First-principles data

According to HSE06 on r2SCAN geometries, a Zn atom (bonded to 4 O; 3.68 Å from the defect) at an O vacancy with one H 6.8 Å away (charge +1; as H on metal; the missing O was bonded to 2 In, 1 Ga and 1 Zn; the metals nearest to the vacant site are Zn at 1.9 Å, In at 1.9 Å, Ga at 2.3 Å, In at 2.5 Å and In at 3.4 Å) in amorphous In-Ga-Zn oxide (In:Ga:Zn = 3:2:1) (remark: such values missed their lab check; a learned potential made the glass; includes a lasting rearrangement of the glass) has a nuclear quadrupole coupling constant C_Q of ⁶⁷Zn of 20.4 MHz.

At the HSE06 on r2SCAN geometries level, a Zn atom (bonded to 5 O; 2.80 Å from the defect) at an O vacancy with one H 2.1 Å away (charge -1; as H on metal; the missing O was bonded to 1 Ga and 2 Zn; the metals nearest to the vacant site are Ga at 1.4 Å, Zn at 1.7 Å, Zn at 1.7 Å, Zn at 2.9 Å and Ga at 3.2 Å) in amorphous Ga-Zn oxide (Ga:Zn = 1:5) (remark: such values missed their lab check; a learned potential made the glass; metals trap two of the electrons, and in HSE06 such forms are almost never as stable as charge +1) shows a nuclear quadrupole coupling constant C_Q of ⁶⁷Zn of 20.1 MHz.

At the LAK on r2SCAN geometries level, a Zn atom (bonded to 3 O; to 4 O without the defect; 3.72 Å from the defect) at an O vacancy holding one H (charge -1; as H on metal; the missing O was bonded to 2 Ga and 2 Zn; nearest metals Ga at 1.8 Å, Zn at 2.1 Å, Zn at 2.1 Å, Ga at 2.4 Å and Ga at 3.3 Å) in amorphous gallium-zinc oxide (2:1 Ga:Zn) (remark: such values missed their lab check; a learned potential made the glass; metals trap two of the electrons; includes a lasting rearrangement of the glass) shows a nuclear quadrupole coupling constant C_Q of ⁶⁷Zn of 57.1 MHz.

At the HSE06 on r2SCAN geometries level, a Zn atom (bonded to 3 O; to 4 O without the defect; 3.16 Å from the defect) at an O vacancy holding two H (charge 0; as two H on metals; the missing O was bonded to 4 Zn; nearest metals Zn at 1.7 Å, Zn at 2.0 Å, Zn at 2.5 Å, Zn at 3.1 Å and Zn at 3.4 Å) in amorphous indium-zinc oxide (1:3 In:Zn) (remark: such values missed their lab check; a learned potential made the glass; includes a lasting rearrangement of the glass) shows a nuclear quadrupole coupling constant C_Q of ⁶⁷Zn of 53.4 MHz.

At the HSE06 on r2SCAN geometries level, a Zn atom (bonded to 4 O; 2.38 Å from the defect) at an O vacancy (charge 0; the missing O was bonded to 4 Zn; nearest metals Zn at 1.6 Å, Zn at 1.7 Å, Zn at 1.8 Å, Zn at 2.4 Å and Zn at 3.4 Å) in amorphous indium-zinc oxide (1:2 In:Zn) (remark: such values missed their lab check; a learned potential made the glass) shows a nuclear quadrupole coupling constant C_Q of ⁶⁷Zn of -19.6 MHz.

At the r2SCAN level, a Zn atom (bonded to 4 O at 1.85 to 2.35 Å) in a-In–Ga–Zn–O with cation ratio In:Ga:Zn = 2:1:3 (pristine structure from quench run 7) (remark: such values missed their lab check; a learned potential made the glass) shows a nuclear quadrupole coupling constant C_Q of ⁶⁷Zn of 49.2 MHz and a quadrupolar asymmetry of 0.78.

According to HSE06 on r2SCAN geometries, a Zn atom (bonded to 5 O at 1.98 to 2.13 Å) in a-In–Ga–Zn–O with cation ratio In:Ga:Zn = 3:1:1 (pristine structure from quench run 8) (remark: such values missed their lab check; a learned potential made the glass) has a nuclear quadrupole coupling constant C_Q of ⁶⁷Zn of 6.8 MHz.

According to r2SCAN, a Zn atom (bonded to 4 O; 2.69 Å from the defect) at interstitial H (charge -1; as a hydroxyl; nearest metals Zn at 2.4 Å, In at 2.6 Å, Ga at 2.6 Å, Ga at 2.6 Å and Zn at 2.7 Å) in amorphous In-Ga-Zn oxide (In:Ga:Zn = 1:3:6) (remark: such values missed their lab check; a learned potential made the glass; metals trap two of the electrons, and in HSE06 such forms are almost never as stable as charge +1; the sign means little, as η is near 1) has a nuclear quadrupole coupling constant C_Q of ⁶⁷Zn of 13.8 MHz and a quadrupolar asymmetry of 0.93.

According to r2SCAN, a Zn atom (neighbours O at 1.93, 1.95, 1.95 and 2.06 Å; nearest metal Ga at 2.88 Å; 2.94 Å from the defect) at interstitial H (charge +1; as a hydroxyl; nearest metals Ga at 2.4 Å, Zn at 2.6 Å, Zn at 2.9 Å, Ga at 3.2 Å and Zn at 3.2 Å) in amorphous gallium-zinc oxide (1:1 Ga:Zn) (remark: such values missed their lab check; a learned potential made the glass; includes a lasting rearrangement of the glass) has a nuclear quadrupole coupling constant C_Q of ⁶⁷Zn of 14.6 MHz and a quadrupolar asymmetry of 0.78.

According to LAK on r2SCAN geometries, a Zn atom (bonded to 4 O; 2.91 Å from the defect) at an O vacancy holding one H (charge -1; as H on metal; the missing O was bonded to 2 In and 1 Ga; nearest metals In at 1.6 Å, Ga at 2.4 Å, In at 2.4 Å, Ga at 2.8 Å and Zn at 3.1 Å) in a-In–Ga–Zn–O with cation ratio In:Ga:Zn = 2:3:1 (remark: such values missed their lab check; a learned potential made the glass; metals trap two of the electrons, and in HSE06 such forms are almost never as stable as charge +1) has a nuclear quadrupole coupling constant C_Q of ⁶⁷Zn of 11.4 MHz.

At the r2SCAN level, a Zn atom (bonded to 4 O; 3.02 Å from the defect) at an O vacancy holding one H (charge -1; as H on metal; the missing O was bonded to 1 In and 2 Zn; nearest metals Zn at 1.7 Å, Zn at 1.9 Å, In at 2.1 Å, Zn at 3.3 Å and Zn at 3.5 Å) in amorphous indium-zinc oxide (1:1 In:Zn) (remark: such values missed their lab check; a learned potential made the glass; it may ionize in a larger cell; metals trap two of the electrons, and in HSE06 such forms are almost never as stable as charge +1) shows a nuclear quadrupole coupling constant C_Q of ⁶⁷Zn of 26.1 MHz and a quadrupolar asymmetry of 0.60.

At the HSE06 on r2SCAN geometries level, a Zn atom (neighbours O at 1.98 and 2.10 Å; H at 1.56 Å; nearest metal Zn at 2.71 Å; 1.56 Å from the defect) at an O vacancy with one H 2.6 Å away (charge -1; as H on metal; the missing O was bonded to 4 Zn; the metals nearest to the vacant site are Zn at 1.5 Å, Zn at 1.6 Å, Zn at 1.8 Å, Zn at 2.1 Å and Zn at 3.5 Å) in amorphous gallium-zinc oxide (1:2 Ga:Zn) (remark: such values missed their lab check; a learned potential made the glass; metals trap two of the electrons, and in HSE06 such forms are almost never as stable as charge +1; the sign means little, as η is near 1) shows a nuclear quadrupole coupling constant C_Q of ⁶⁷Zn of -32.2 MHz and a quadrupolar asymmetry of 0.98.

According to r2SCAN, a Zn atom (bonded to 5 O; to 4 O without the defect; 3.80 Å from the defect) at an O vacancy (charge +2; the missing O was bonded to 3 In; nearest metals In at 2.3 Å, In at 2.4 Å, In at 2.5 Å, Zn at 3.2 Å and In at 3.4 Å) in amorphous In-Ga-Zn oxide (In:Ga:Zn = 2:1:2) (remark: such values missed their lab check; a learned potential made the glass; includes a lasting rearrangement of the glass) has a nuclear quadrupole coupling constant C_Q of ⁶⁷Zn of 20.5 MHz and a quadrupolar asymmetry of 0.41.

According to r2SCAN, a Zn atom (neighbours O at 1.89, 1.90 and 1.91 Å; nearest metal Zn at 2.85 Å; 3.72 Å from the defect) at an O vacancy (charge +2; the missing O was bonded to 1 In and 3 Zn; nearest metals Zn at 1.7 Å, Zn at 1.9 Å, Zn at 2.5 Å, In at 2.7 Å and Zn at 3.3 Å) in amorphous In-Zn oxide (In:Zn = 1:5) (remark: such values missed their lab check; a learned potential made the glass; includes a lasting rearrangement of the glass) has a nuclear quadrupole coupling constant C_Q of ⁶⁷Zn of 51.6 MHz and a quadrupolar asymmetry of 0.11.

According to HSE06 on r2SCAN geometries, a Zn atom (bonded to 4 O; to 5 O without the defect; 2.54 Å from the defect) at interstitial H (charge +1; as a hydroxyl; nearest metals Zn at 2.3 Å, Ga at 2.4 Å, Zn at 2.5 Å, Ga at 2.6 Å and Zn at 3.1 Å) in amorphous In-Ga-Zn oxide (In:Ga:Zn = 1:1:4) (remark: such values missed their lab check; a learned potential made the glass; includes a lasting rearrangement of the glass) has a nuclear quadrupole coupling constant C_Q of ⁶⁷Zn of 19.3 MHz.

According to LAK on r2SCAN geometries, a Zn atom (bonded to 4 O; 3.89 Å from the defect) at interstitial H (charge -1; as H on metal; nearest metals Zn at 1.6 Å, In at 2.0 Å, In at 3.3 Å, In at 3.3 Å and Zn at 3.4 Å) in a-In–Ga–Zn–O with cation ratio In:Ga:Zn = 5:1:6 (remark: such values missed their lab check; a learned potential made the glass; usually not the lowest form at this charge; the sign means little, as η is near 1) has a nuclear quadrupole coupling constant C_Q of ⁶⁷Zn of 21.5 MHz.